DFT results

According to r2SCAN ΔSCF on r2SCAN+rVV10 geometries, a surface Mo atom (bonded to H and 10 Mo; level with the adsorbate-free surface's top heavy atom; one of 2 alike) beside reacted SiH3 (split into SiH (on Mo) and 2 × H (on Mo)) on bare Mo(110) (coverage 0.89 per nm²) (remark: its lab check passed, but had no case like this; other products may be lower) has a core-level Mo 3d5/2 binding energy (from the Fermi level, calibrated to one measured line) of 227.73 eV, a core-level Mo 3d5/2 binding-energy shift (relative to the substrate's own line) of -0.17 eV, an initial-state part of the Mo 3d5/2 shift (relative to the substrate's own line) of -0.08 eV and a final-state (screening) part of the Mo 3d5/2 shift (relative to the substrate's own line) of -0.09 eV.
At the HSE06 ΔSCF on r2SCAN+rVV10 geometries level, a Mo atom (in F6Mo; bonded to 6 F, and to O of the surface) of reacted MoF6 (turned into F6MoO (with O from the slab, on Ga)) on OH/H2O-terminated GaN(0001) (3:1, one adsorbate on each top Ga atom) (at a coverage of 0.95/nm²) (remark: its lab check passed, but had no case like this; the slab has an unscreened polarization field; the surface is metastable, as it has a lower form; the slab's own field lowers the top's lines by roughly 0.2 eV against the substrate's; its calibration, in a metal, may not carry over; other products may be lower; less sure, as electrons probably drifted into a level that the hole pulls down; functionals disagree widely; less sure for a transition metal in a compound) shows a core-level Mo 3d5/2 binding energy (from the vacuum level of the adsorbate-free surface, calibrated to one measured line) of 240.30 eV.
According to r2SCAN ΔSCF on r2SCAN+rVV10 geometries, a Mo atom (in Cl2MoO; bonded to O and 2 Cl, and to 4 Cu of the surface) of the adsorbed product of the step MoO2Cl2 → MoOCl2* + O* on clean Cu(111) (at a coverage of 1.14/nm²) (remark: its lab check passed, but had no case like this; not fully relaxed in its magnetic state; its calibration, in a metal, may not carry over; the product may have lower forms; less sure for a transition metal in a compound) has a core-level Mo 3d5/2 binding energy (from the Fermi level, calibrated to one measured line) of 228.93 eV.
At the r2SCAN ΔSCF level, a Mo atom (bonded to 1 O at 2.23 Å, 9 Mo at 2.65 to 3.32 Å and 1 Al at 2.71 Å; bonded to the added Al; in the electrode's outer plane) at Al on Mo's site (in the electrode's outer plane) in a stack of monoclinic HfO2(010) between molybdenum(110) electrodes (remark: atoms' shifts narrowly missed their lab check; one small model of the interface) shows a core-level Mo 3d5/2 binding energy (from the Fermi level, calibrated to one measured line) of 228.08 eV and a core-level Mo 3d binding-energy shift (relative to the mean line inside the electrode without the defect) of -0.06 eV.
According to HSE06 ΔSCF on r2SCAN+rVV10 geometries, a Mo atom (in Cl4HMo; bonded to H and 4 Cl) of reacted MoOCl4 (split into Cl4Mo (on H) and O (on Si)) on Si(100)-(2×1):H with H–Si–Si–H dimers (at a coverage of 0.85/nm²) (remark: its lab check passed, but had no case like this; its calibration, in a metal, may not carry over; other products may be lower; less sure, as electrons probably drifted into a level that the hole pulls down; about the mean of a spin-split line; less sure for a transition metal in a compound) has a core-level Mo 3d5/2 binding energy (from the vacuum level of the adsorbate-free surface, calibrated to one measured line) of 235.91 eV.
According to RPBE ΔSCF on r2SCAN+rVV10 geometries, a Mo atom (in Cl4Mo; bonded to 4 Cl, and to 2 Ag of the surface) of the adsorbed product of the step MoCl5 → MoCl4* + Cl* on bare Ag(111) (coverage 0.87 per nm²) (remark: its lab check passed, but had no case like this; may be in another magnetic state; its calibration, in a metal, may not carry over; the product may have lower forms; less sure for a transition metal in a compound) has a core-level Mo 3d5/2 binding energy (from the Fermi level, calibrated to one measured line) of 227.02 eV.
At the r2SCAN ΔSCF on r2SCAN+rVV10 geometries level, a Mo atom (bonded to 5 Cl, and to O of the surface) of intact adsorbed MoCl5 on (111) surface of iridium with 25% of its fcc hollows occupied by oxygen in a 2×2 superstructure (at a coverage of 0.98/nm²) (remark: its lab check passed, but had no case like this; may be in another magnetic state; its calibration, in a metal, may not carry over; at best metastable, as a reacted form is lower; a bond of the surface opens; less sure for a transition metal in a compound) shows a core-level Mo 3d5/2 binding energy (from the Fermi level, calibrated to one measured line) of 229.40 eV.